First-principles data

Task: estimate the RPBE-D3//r2SCAN+rVV10 result for SiMe3(OMe) adsorbed on hydroxylated monoclinic HfO2(-111), with 2.3 terminal OH and 2.3 bridging OH per nm² (coverage 0.76 per nm², reacted: split into SiC3H9 (on O) and CH3O (on Hf), 1 Si-O bond opened) (remark: not checked against measurements; other products may be lower).
Answer: reaction energy for chemisorption from the gas, with reaction at the surface (negative = exothermic) -1.26 eV

Q: What does ωB97M-V//r2SCAN+rVV10 give for HfCl₄ on amorphous SiO₂ with 4.1 Si-CH₃ groups/nm² (coverage 0.69 per nm², reacted: split into HfCl3 (on O) and Cl (on Si), 1 Hf-Cl bond opened) (remark: not checked against measurements; one small patch, and a learned potential made the glass; other products may be lower)?
A: The reaction energy for chemisorption from the gas, with reaction at the surface (negative = exothermic) is -1.42 eV.

Q: What does r2SCAN+rVV10 give for SF6 adsorbed on Si(100)-(2×1), with one OH and one H on each dimer, and every OH on the same side of the row (coverage 0.85 per nm², reacted: split into SF4 (unbound) and 2 × F (on Si), 2 S-F bonds opened) (remark: not checked against measurements; other products may be lower)?
A: The reaction energy for chemisorption from the gas, with reaction at the surface (negative = exothermic) is -3.87 eV.

Q: What does HSE06-D3//r2SCAN+rVV10 give for SiH4 adsorbed on bare α-Al2O3(0001) (coverage 0.73 per nm², reacted: split into SiH3 (on Al and O) and H (on Al), 1 Si-H bond opened) (remark: not checked against measurements; other products may be lower)?
A: The reaction energy for chemisorption from the gas, with reaction at the surface (negative = exothermic) is -1.18 eV.

Q: What does r2SCAN+rVV10 give for Ti(NMe2)4 adsorbed on Si0.5Ge0.5(100)-(2×1), with one Cl on each dimer atom (coverage 0.82 per nm², reacted: split into TiC6H18N3Cl (with Cl from the surface, unbound) and C2H6N (on Si), 1 Ti-N bond opened) (remark: not checked against measurements; one random arrangement of the alloy; other products may be lower)?
A: The reaction energy for chemisorption from the gas, with reaction at the surface (negative = exothermic) is -1.63 eV.

Task: estimate the r2SCAN+rVV10 result for O₃ on the Ge(100)-(2×1):Cl surface, one Cl on every dimer atom (coverage 0.78 per nm², reacted: split into 3 × O (on Ge), 2 O-O bonds opened) (remark: not checked against measurements; other products may be lower).
Answer: reaction energy for chemisorption from the gas, with reaction at the surface (negative = exothermic) -8.60 eV

Q: What does HSE06-D3//r2SCAN+rVV10 give for the GaAs(110) surface bearing one OH per topmost Ga and one H per topmost As plus adsorbed atomic fluorine (coverage 0.74 per nm², reacted: HF (with H from the surface, unbound)) (remark: not checked against measurements; the surface is metastable, as it has a lower form; other products may be lower)?
A: The reaction energy for chemisorption from the gas, with reaction at the surface (negative = exothermic) is -3.49 eV.

Task: estimate the RPBE result for GeH₄ on clean NiSi(010) (Pnma setting, b the shortest axis) (coverage 0.89 per nm², reacted: split into GeH3 (on Ni and Si) and H (on Si), 1 Ge-H bond opened) (remark: not checked against measurements; the thin slab distorts; the surface is metastable, as it has a lower form; other products may be lower).
Answer: reaction energy for chemisorption from the gas, with reaction at the surface (negative = exothermic) -0.87 eV